Calculated properties

Q: What does PBE give for Sn6V4Nb2Y [C222]?
A: The density of states within about 0.4 eV of the Fermi level is 0.634 states/eV per atom and the energy of mixing from YNb6Sn6 and YV6Sn6 in the P6/mmm structure is 13.80 meV/atom.

Task: estimate the r2SCAN result for an ultrathin sheet of Ga4TeSeS2.
Answer: energy of mixing from Ga2SeS and Ga2TeS as such sheets 2.665 meV/atom

Q: What does PBEsol give for Cd substituting for Ga (site 1 of 5) in Ga5P2As3 [Cm] (1 in 15) (remark: doubtful)?
A: The substitution energy is 1.02 eV.

Task: estimate the PBEsol result for zinc blende aluminium nitride(110) surface (slab thickness = 4.6 Å).
Answer: mean distance to the nearest neighbour 1.823 Å, distance between the film's outermost nuclei 3.100 Å and shortest distance between two atoms 1.791 Å